{"compound": "N substituting for Si at the CoSi2(001)/Si(001) interface with a half monolayer of Co", "system": "0.84×10¹⁴ atoms/cm²", "method": "r2SCAN", "remark": "another sort of site lies lower; the contact is strongly strained; an idealized interface; this method failed its lab check", "segregation energy relative to bulk silicon [eV]": -0.92, "segregation energy from bulk CoSi2 [eV]": -2.66}
{"compound": "S in place of As at the interface of Pd(001) on GaAs(001)", "system": "0.78×10¹⁴ per cm²", "method": "r2SCAN", "remark": "the reference site may not be converged; an idealized interface; this method failed its lab check on Si and Ge", "segregation energy from bulk GaAs [eV]": -0.99}
{"compound": "Te in place of N at the interface of Pt(311) on GaN(10-10)", "system": "2.02×10¹⁴ per cm²", "method": "r2SCAN", "remark": "the reference site may not be converged; a lone dopant may differ; an idealized interface; this method failed its lab check on Si and Ge", "segregation energy from bulk GaN [eV]": -5.25}
{"compound": "Ge→Bi substitution at the NiGe(010)/Ge(001) junction interface", "system": "1.55×10¹⁴ atoms/cm²", "method": "HSE06", "remark": "the reference site may not be converged; an idealized interface; the same calculation in r2SCAN failed its lab check", "segregation energy relative to bulk germanium [eV]": -1.09, "segregation energy from bulk NiGe [eV]": -0.92, "partition energy ΔE_part (NiGe − Ge) [eV]": -0.17}
{"compound": "F_i at the TiSi(101)/Si(001) interface", "system": "0.84×10¹⁴ atoms/cm²", "method": "r2SCAN", "remark": "another sort of site lies lower; an idealized interface; this method failed its lab check", "segregation energy relative to bulk silicon [eV]": -1.25, "segregation energy from bulk TiSi [eV]": -1.99, "electron Schottky barrier height shift, doped minus undoped [eV]": 0.00}
{"compound": "Cd_Ga at the InAs/GaSb(001) interface", "system": "1.33×10¹⁴ atoms/cm²", "method": "HSE06", "segregation energy from bulk GaSb [eV]": -0.04}
{"compound": "Si→Sb substitution at the PdSi(001)/Si(111) junction interface", "system": "1.3×10¹⁴ atoms/cm²", "method": "r2SCAN", "remark": "the reference site may not be converged; an idealized interface; this method failed its lab check", "segregation energy relative to bulk silicon [eV]": -0.96, "segregation energy from bulk PdSi [eV]": -0.81, "partition energy ΔE_part (PdSi − Si) [eV]": -0.14}
{"compound": "S impurity on the Si site at the interface between C54-phase TiSi2(010) and Si(001)", "system": "1.35×10¹⁴ atoms/cm²", "method": "HSE06", "remark": "the contact is strongly strained; an idealized interface; the same calculation in r2SCAN failed its lab check", "segregation energy relative to bulk silicon [eV]": -2.77, "dopant segregation energy, C54 TiSi2 bulk to interface [eV]": -0.90, "dopant transfer energy from bulk Si to bulk C54-TiSi2 [eV]": -1.88}
{"compound": "In replacing Si at the interface between Si(001) and SiO2, graded interface structure", "system": "1.69×10¹⁴ atoms/cm²", "method": "r2SCAN", "remark": "a lone dopant may differ; an idealized interface; this method failed its lab check", "segregation energy relative to bulk silicon [eV]": -0.32}
{"compound": "Si→P substitution at the ZrSi2(010)/Si(001) junction interface", "system": "1.69×10¹⁴ atoms/cm²", "method": "r2SCAN", "remark": "the contact is strongly strained; an idealized interface; this method failed its lab check", "segregation energy relative to bulk silicon [eV]": -0.63, "segregation energy from bulk ZrSi2 [eV]": 0.03, "partition energy ΔE_part (ZrSi2 − Si) [eV]": -0.66}
{"compound": "Br in an interfacial interstitial site of the Si0.75Ge0.25/Si(001) heterostructure", "system": "1.69×10¹⁴ atoms/cm²", "method": "HSE06", "remark": "the alloy is an ordered stand-in", "segregation energy relative to bulk silicon [eV]": -0.14, "segregation energy from bulk Si0.75Ge0.25 [eV]": 0.03, "partition energy ΔE_part (Si0.75Ge0.25 − Si) [eV]": -0.17}
{"compound": "Si→Sb substitution at the TiSi(101)/Si(001) junction interface", "system": "1.69×10¹⁴ atoms/cm²", "method": "HSE06", "remark": "a nearly equal site gives another shift; an idealized interface; the same calculation in r2SCAN failed its lab check", "segregation energy relative to bulk silicon [eV]": -0.84, "segregation energy from bulk TiSi [eV]": -1.38, "partition energy ΔE_part (TiSi − Si) [eV]": 0.55, "electron Schottky barrier height shift, doped minus undoped [eV]": -0.38}
{"compound": "Si→Al substitution at the Ti5Si3(0001)/Si(111) junction interface", "system": "1.95×10¹⁴ atoms/cm²", "method": "HSE06", "remark": "another sort of site lies lower; the contact is strongly strained; an idealized interface; the same calculation in r2SCAN failed its lab check", "segregation energy relative to bulk silicon [eV]": -1.47, "segregation energy from bulk Ti5Si3 [eV]": -1.40, "partition energy ΔE_part (Ti5Si3 − Si) [eV]": -0.07}
{"compound": "H as an interstitial at the interface of MoSi2(110) on Si(001)", "system": "1.12×10¹⁴ per cm²", "method": "HSE06", "remark": "an idealized interface; the same calculation in r2SCAN failed its lab check", "segregation energy relative to bulk silicon [eV]": -1.85, "segregation energy from bulk MoSi2 [eV]": -1.29, "partition energy ΔE_part (MoSi2 − Si) [eV]": -0.56, "electron Schottky barrier height shift, doped minus undoped [eV]": -0.03}
{"compound": "Ti in place of Ni at the interface of NiSi(010) on Si(001)", "system": "1.69×10¹⁴ per cm²", "method": "r2SCAN", "remark": "another sort of site lies lower; an idealized interface; this method failed its lab check", "segregation energy from bulk NiSi [eV]": -1.03, "electron Schottky barrier height shift, doped minus undoped [eV]": 0.02}
{"compound": "Te impurity on the Si site at the interface between C54-phase TiSi2(311) and Si(111)", "system": "1.3×10¹⁴ atoms/cm²", "method": "r2SCAN", "remark": "the contact is strongly strained; an idealized interface; this method failed its lab check", "segregation energy relative to bulk silicon [eV]": -1.79, "dopant segregation energy, C54 TiSi2 bulk to interface [eV]": -0.64, "dopant transfer energy from bulk Si to bulk C54-TiSi2 [eV]": -1.15}